Q: What does HISS give for O at an interstitial site in amorphous In-Ga-Zn oxide (In:Ga:Zn = 2:1:2 at. ratio) (relative to (1/2)O2 with EF at the CB minimum, site whose relaxed q = 0 state is a peroxy group, bonds in Å: first O to Ga 1.88 and In 2.24, second O to In 2.19 and 2.24) (remark: a learned potential made the glass; not checked against measurements, and a related check on crystals missed; a single hole may be bound too weakly; one site in one model; includes a lasting rearrangement of the glass; a lower form of another sort isn't counted)?
A: The defect formation energy, q = -1 is 0.10 eV.

Task: estimate the DD-PBE0 result for O interstitial defect in a low-density amorphous InGaZnO4 network (5.53 g cm⁻³) (mean across sites, EF at CBM, reservoir ½O2) (remark: a learned potential made the glass; not checked against measurements, and a related check on crystals missed).
Answer: defect formation energy, q = -2 -2.34 eV

Task: estimate the HISS result for N on O's site near the interface of amorphous Al2O3 on amorphous InGaZn4O7 (0.3 Å into the amorphous Al2O3 from interface 1, at a site bonded to 1 Al + 1 Ga + 2 Zn, Fermi level at the VBM of amorphous InGaZn4O7, against N2 molecules and O2 molecules) (remark: one site in one model; includes a wider rearrangement of the stack; not checked against measurements).
Answer: formation energy (q = 0) 4.91 eV

Task: estimate the RPBE//rev-vdW-DF2 result for SiH3SiH2SiH2 adsorbed on Si-terminated MnP-type RhSi(011) (axes b < a < c) precovered with 12.6 Si per nm² (1.58 nm² cell) (remark: the same calculation in rev-vdW-DF2 missed its lab check on clean surfaces; the search may have missed a lower arrangement of the layer).
Answer: E_f (vs. SiH4(g), H2(g)) 0.02 eV and adsorption energy relative to that on the clean surface (positive = destabilized) 0.49 eV

Task: estimate the r²SCAN+rVV10//rev-vdW-DF2 result for CCHCHC(O)CCHCHC adsorbed on Pt(111) (remark: the same calculation in rev-vdW-DF2 missed its lab check).
Answer: formation energy relative to CH4(g), H2O(g) and H2(g) 10.28 eV

Q: What does HSE06 hybrid DFT give for H_i near the interface between amorphous SiO2 and β-Ga2O3(-201) (5.2 Å into the β-Ga2O3 from interface 1, bonded to 1 O at charge +1, bonded to 1 Ga at charge -1, Fermi level at the VBM of β-Ga2O3, against H2 molecules) (remark: one site in one model; the H stays a proton, with its electrons on the stack's own atoms; not checked against measurements)?
A: The formation energy (q = 0) is 1.76 eV.

Q: What does HSE06 hybrid DFT give for Al-for-Ga substitution near the interface of pseudomorphic Al0.25Ga0.75N on GaN(0001) (1.6 Å into the GaN from interface 2, the N face, (000-1), of GaN against Al0.25Ga0.75N, at a site bonded to 4 N, Fermi level at the VBM of GaN, against fcc Al and α-Ga) (remark: one site in one model; a hybrid's energy for a metal is a doubtful reference; not checked against measurements)?
A: The formation energy (q = 0) is -1.86 eV.

Task: estimate the HSE06 hybrid DFT result for O interstitial near the amorphous Al2O3/amorphous In3GaZn2O8 interface (2.3 Å into the amorphous Al2O3 from interface 1, bonded to 2 O at charge +2, bonded to 1 Al + 1 In + 1 Zn at charge -2, Fermi level at the VBM of amorphous In3GaZn2O8, against O2 molecules) (remark: one site in one model; not converged with the cell's size; its depth differs with its charge; not checked against measurements).
Answer: formation energy (q = +2) -0.30 eV

Q: What does optB88-vdW//rev-vdW-DF2 give for Ni(dmap) adsorbed on Al/Ni-terminated NiAl(110) precovered with 5.3 Al(CH3) per nm² (0.94 nm² cell, dmap: 1-dimethylamino-2-propoxide) (remark: the same calculation in rev-vdW-DF2 missed its lab check on clean surfaces)?
A: The formation energy referenced to solid Ni and gas-phase CH4, H2O, NH3 and H2 is 3.70 eV and the adsorption energy relative to that on the clean surface (positive = destabilized) is 0.50 eV.

Task: estimate the rev-vdW-DF2 result for Si/Ti-terminated Ti5Si3(0001) with adsorbed TiCl (remark: this method missed its lab check).
Answer: energy of formation from Ti(s), HCl(g) and H2(g) -2.43 eV

Q: What does optB88-vdW//rev-vdW-DF2 give for Al(N(CH3)2)2Cp adsorbed on Al-terminated Ni2Al3(10-11) (remark: the same calculation in rev-vdW-DF2 missed its lab check; an adsorbate's ring lies on the surface, and has nearly left its metal)?
A: The E_form vs. Al(N(CH3)2)2Cp(g) is -3.42 eV and the formation energy ΔEf with respect to solid aluminum and gaseous CH4, NH3 and H2 is 5.50 eV.

Q: What does optB88-vdW//rev-vdW-DF2 give for atomic Al adsorbed on Mo(110) precovered with 14.3 Al per nm² (1.12 nm² cell) (remark: the same calculation in rev-vdW-DF2 missed its lab check on clean surfaces)?
A: The formation energy, Al(s) reference is -0.06 eV and the adsorption energy relative to that on the clean surface (positive = destabilized) is 0.54 eV.

Task: estimate the HISS result for interstitial O near the interface of amorphous ZrO2 on amorphous SiO2 (0.6 Å into the amorphous ZrO2 from interface 1, bonded to 2 O at charge +2, bonded to 2 Si + 1 Zr at charge -2, Fermi level at the VBM of amorphous ZrO2, against O2 molecules) (remark: one site in one model; includes a wider rearrangement of the stack; the defect moves or rebonds away from this site; not converged with the cell's size; its depth differs with its charge; not checked against measurements).
Answer: formation energy (q = -1) 3.68 eV

Q: What does HSE06 hybrid DFT give for substitutional zinc (Zn_Si) near the interface in an amorphous SiO2-on-InGaZnO4 stack, both layers amorphous (2.3 Å into the amorphous SiO2 from interface 1, at a site bonded to 4 O, Fermi level at the VBM of amorphous InGaZnO4, against hcp Zn and Si) (remark: one site in one model; a hybrid's energy for a metal is a doubtful reference; not checked against measurements)?
A: The formation energy (q = -1) is 10.36 eV and the formation energy (q = -2) is 13.10 eV.

Q: What does HSE06 hybrid DFT give for H at an interstitial site in amorphous In-Ga-Sn oxide (In:Ga:Sn = 4:1:1 at. ratio) (averaged over 3 sites with the hydroxyl O coordinated by 1 In and 1 Sn, EF at the CBM, referenced to ½H2) (remark: a learned potential made the glass; not checked against measurements)?
A: The defect formation energy, q = +1 is -1.45 eV.

Task: estimate the HISS result for interstitial O in the near-interface region of the Al2O3/GaN(0001) system (2.9 Å into the amorphous Al2O3 from interface 2, the N face, (000-1), of GaN against Al2O3, bonded to 2 Al + 1 O at charge 0, bonded to 4 Al at charge -2, Fermi level at the VBM of GaN, against O2 molecules) (remark: one site in one model; its depth differs with its charge; not checked against measurements).
Answer: formation energy (q = -1) 2.54 eV and formation energy (q = -2) 3.64 eV

Q: What does DD-PBE0 give for N-doped amorphous Ga-Zn-O (one N_O, Ga:Zn = 2:1) (site average, EF at the conduction-band edge, referenced to ½N2 and ½O2) (remark: a learned potential made the glass; not checked against measurements, and a related check on crystals missed)?
A: The defect formation energy, q = +1 is 6.73 eV and the defect formation energy, q = -1 is 2.70 eV.

Task: estimate the HSE06 hybrid DFT result for V_Ga near the interface of an Al2O3 layer on the As-terminated In0.5Ga0.5As(001) surface (2.4 Å into the In0.5Ga0.5As from interface 1, the upper As-terminated (001) face of In0.5Ga0.5As against Al2O3, at a site bonded to 4 As, Fermi level at the VBM of In0.5Ga0.5As, against α-Ga) (remark: one site in one model; includes a wider rearrangement of the stack; the carrier is trapped on other atoms nearby; not converged with the cell's size; a hybrid's energy for a metal is a doubtful reference; not checked against measurements).
Answer: formation energy (q = -2) 2.83 eV

Q: What does HISS give for a single H trapped at an O vacancy in amorphous In–Ge–O with an In:Ge cation ratio of 5:1 (site average, EF at the conduction-band edge, referenced to ½O2 and ½H2) (remark: a learned potential made the glass; not checked against measurements)?
A: The defect formation energy, q = +1 is 3.38 eV.

Task: estimate the r²SCAN+rVV10//rev-vdW-DF2 result for cyclo[C(CH2CH3)CH2CH2CH2CH2]* on Rh(100) (remark: the same calculation in rev-vdW-DF2 missed its lab check).
Answer: E_f (vs. CH4(g), H2(g)) 4.70 eV

Task: estimate the HSE06 (relaxed in HSE06) result for F at an interstitial site in amorphous In-Ga-Zn oxide (In:Ga:Zn = 4:1:1 at. ratio) (site where it relaxes to a fluoride ion in the -1 charge state, F coordinated to two Zn (2.02, 2.14 Å) and one In (2.26 Å), Fermi level at the CBM, referenced to ½F2) (remark: a learned potential made the glass; not checked against measurements; one site in one model; includes a lasting rearrangement of the glass).
Answer: defect formation energy, q = -1 -3.21 eV

Q: What does HISS give for H_i in the interfacial region of HfSiO4 on Si(001) (0.6 Å into the Si from interface 1, the upper (001) face of Si against HfSiO4, bonded to 1 O at charge +1, bonded to 2 Hf at charge -1, Fermi level at the VBM of Si, against H2 molecules) (remark: one site in one model; not checked against measurements)?
A: The formation energy (q = 0) is 1.65 eV.

Q: What does r²SCAN+rVV10 give for the H interstitial near the amorphous SiO2/monolayer MoS2 interface (0.4 Å into the monolayer MoS2 from interface 2, bonded to 1 O at charge +1, bonded to 1 S at charge -1, Fermi level at the VBM of monolayer MoS2, against H2 molecules) (remark: one site in one model; includes a wider rearrangement of the stack; not checked against measurements)?
A: The formation energy (q = +1) is -0.17 eV.

Task: estimate the HISS result for interstitial O near the interface of amorphous Al2O3 on amorphous InGaZnO4 (0.9 Å into the amorphous Al2O3 from interface 2, bonded to 2 O at charge +2, bonded to 3 Al at charge -2, Fermi level at the VBM of amorphous InGaZnO4, against O2 molecules) (remark: one site in one model; its depth differs with its charge; not checked against measurements).
Answer: formation energy (q = +2) -1.41 eV and formation energy (q = +1) -0.88 eV